| formula | symmetry | case | theory | remark | result |
|---|---|---|---|---|---|
| HfSeTe | P3m1, no. 156 | - | rev-vdW-DF2 | - | near-Fermi-level density of states (DOS, window half-width ≈ 0.4 eV) 0.192 states/eV per atom |
| Ta4CoSi | I422 | - | r2SCAN | - | near-Fermi-level density of states (DOS, window half-width ≈ 0.4 eV) 0.792 states/eV per atom; ω_max(Γ) of the simulation cell 431.4 1/cm; mixing energy relative to Ta2Si and Ta2Co in the I4/mcm structure -36.23 meV/atom |
| β-tin Ge | I41/amd, no. 141 | - | HISS | - | near-Fermi-level density of states (DOS, window half-width ≈ 0.4 eV) 0.325 states/eV per atom |
| ZrTi3Se8 | R-3m | - | rVV10 | - | near-Fermi-level density of states (DOS, window half-width ≈ 0.4 eV) 0.311 states/eV per atom; modulus of rigidity (Hill average) 13.67 GPa; Hill Young's modulus EH 36.22 GPa; C11 99.16 GPa; C12 24.67 GPa; C13 13.72 GPa |
| Nb2CoIr3 intermetallic | C2/m, no. 12 | - | r2SCAN | - | near-Fermi-level density of states (DOS, window half-width ≈ 0.4 eV) 1.037 states/eV per atom; spin polarization P close to the Fermi level -9.30 %; max. atomic spin moment ms 1.651 Bohr magnetons |
| Sc2PdZn intermetallic | P4/mmm, no. 123 | - | BEEF-vdW | - | near-Fermi-level density of states (DOS, window half-width ≈ 0.4 eV) 0.787 states/eV per atom |
| CdSnBi2 intermetallic | I-42d, no. 122 | - | LDA | - | near-Fermi-level density of states (DOS, window half-width ≈ 0.4 eV) 0.125 states/eV per atom; modulus of rigidity (Hill average) 15.00 GPa; Hill Young's modulus EH 40.05 GPa; C11 53.28 GPa; C12 34.53 GPa; C13 33.72 GPa |
| CoAuSn4 intermetallic | P4/mmm, no. 123 | - | r2SCAN+rVV10 | - | near-Fermi-level density of states (DOS, window half-width ≈ 0.4 eV) 0.465 states/eV per atom |
| LaEuPo2 | P4/mmm | - | HSE12 | - | near-Fermi-level density of states (DOS, window half-width ≈ 0.4 eV) 0.323 states/eV per atom; spin polarization P close to the Fermi level 2.92 %; max. atomic spin moment ms 7.002 Bohr magnetons |
| ZrCo4Cu intermetallic | F-43m, no. 216 | - | LDA | - | near-Fermi-level density of states (DOS, window half-width ≈ 0.4 eV) 1.324 states/eV per atom; spin polarization P close to the Fermi level -49.40 %; max. atomic spin moment ms 0.950 Bohr magnetons |
| Cu2MnSbS4 | I-42m, no. 121 | - | r2SCAN | - | near-Fermi-level density of states (DOS, window half-width ≈ 0.4 eV) 0.281 states/eV per atom; spin polarization P close to the Fermi level 31.42 %; max. atomic spin moment ms 4.148 Bohr magnetons |
| La6Ge2Se3S | C2, no. 5 | - | r2SCAN | - | near-Fermi-level density of states (DOS, window half-width ≈ 0.4 eV) 0.353 states/eV per atom; ω_max(Γ) of the simulation cell 214.3 1/cm; mixing energy relative to La3GeSe2 and La3GeS2 in the Immm structure 2.719 meV/atom |
| WMoCuAl9 | P312 | - | MS0 | - | near-Fermi-level density of states (DOS, window half-width ≈ 0.4 eV) 0.449 states/eV per atom |
| Ge5Pb3C6 | Cm, no. 8 | - | r2SCAN | - | near-Fermi-level density of states (DOS, window half-width ≈ 0.4 eV) 0.229 states/eV per atom |
| BaSrMg2Si2 | P4mm | - | SCAN | - | near-Fermi-level density of states (DOS, window half-width ≈ 0.4 eV) 0.100 states/eV per atom |
| Au4Mg3In5 intermetallic | P-43m, no. 215 | - | HISS | - | near-Fermi-level density of states (DOS, window half-width ≈ 0.4 eV) 0.320 states/eV per atom |
| vanadium tungsten molybdenum silicide (VW2MoSi8) | P4/mmm, no. 123 | - | LAK | - | near-Fermi-level density of states (DOS, window half-width ≈ 0.4 eV) 0.212 states/eV per atom |
| Mg2CdTi3Ru3Ir3 | Imm2, no. 44 | - | AM05 | - | near-Fermi-level density of states (DOS, window half-width ≈ 0.4 eV) 0.745 states/eV per atom |
| NbAgCo2Ni2 | Imm2 | - | PBEsol+SOC | - | near-Fermi-level density of states (DOS, window half-width ≈ 0.4 eV) 1.022 states/eV per atom; max. atomic spin moment ms 0.654 Bohr magnetons; highest atom-resolved orbital moment mL in absolute value 0.046 Bohr magnetons |
| La2CuAgPt4Zn4 | P2/m, no. 10 | - | r2SCAN | - | near-Fermi-level density of states (DOS, window half-width ≈ 0.4 eV) 0.417 states/eV per atom; ω_max(Γ) of the simulation cell 261.7 1/cm; mixing energy relative to LaAgPt2Zn2 and LaCuPt2Zn2 in the Cccm structure 0.025 meV/atom |
| cobalt germanide (CoGe2) | Fm-3m, no. 225 | - | PBEsol | - | near-Fermi-level density of states (DOS, window half-width ≈ 0.4 eV) 0.517 states/eV per atom; ω_max(Γ) of the simulation cell 247.2 1/cm |
| Ti3AlN2 MAX phase | - | cell parameters taken from Ti3GaN2 | r2SCAN | - | near-Fermi-level density of states (DOS, window half-width ≈ 0.4 eV) 0.430 states/eV per atom |
| Hf5S3Se5Te2 | P3m1, no. 156 | (0001) biaxial strain, ε∥ = +4.5%, ε⊥ = 0 | LDA | - | near-Fermi-level density of states (DOS, window half-width ≈ 0.4 eV) 0.207 states/eV per atom |
| HfZrSn2Se8 | I-4m2 | - | LDA | - | near-Fermi-level density of states (DOS, window half-width ≈ 0.4 eV) 0.236 states/eV per atom |
| As2CuO4 | P4/ncc | - | PBEsol | not the ground state | near-Fermi-level density of states (DOS, window half-width ≈ 0.4 eV) 0.168 states/eV per atom; spin polarization P close to the Fermi level 19.16 %; modulus of rigidity (Hill average) 26.55 GPa; Hill Young's modulus EH 70.72 GPa; C11 113.9 GPa; C12 79.36 GPa |
| Pt2Rh3Au4 intermetallic | Fmm2, no. 42 | - | SCAN | doubtful: the run may have ended in a false, metastable or unconverged electronic or spin state | near-Fermi-level density of states (DOS, window half-width ≈ 0.4 eV) 1.335 states/eV per atom; max. atomic spin moment ms 0.000 Bohr magnetons |
| VPd2Au intermetallic | Fmmm, no. 69 | - | BLYP | - | near-Fermi-level density of states (DOS, window half-width ≈ 0.4 eV) 0.802 states/eV per atom; max. atomic spin moment ms 1.505 Bohr magnetons |
| MnGaSn intermetallic | I4mm, no. 107 | (001)-plane biaxial strain: +1.5% | HISS | - | near-Fermi-level density of states (DOS, window half-width ≈ 0.4 eV) 0.374 states/eV per atom; max. atomic spin moment ms 4.611 Bohr magnetons |
| V5NbC2N4 | Amm2, no. 38 | - | HSE06 | - | near-Fermi-level density of states (DOS, window half-width ≈ 0.4 eV) 0.233 states/eV per atom |
| CoSi2 | I4/mcm | - | HSE06 | - | near-Fermi-level density of states (DOS, window half-width ≈ 0.4 eV) 0.247 states/eV per atom |
| WNb4 intermetallic | P-1, no. 2 | - | r2SCAN | - | near-Fermi-level density of states (DOS, window half-width ≈ 0.4 eV) 1.141 states/eV per atom |
| Sc3HfZr2Ni6 | C2/m | - | LDA | doubtful: the cells may differ in a second way, such as a distortion that only some of them made, so their differences needn't come from the stated change | near-Fermi-level density of states (DOS, window half-width ≈ 0.4 eV) 0.902 states/eV per atom |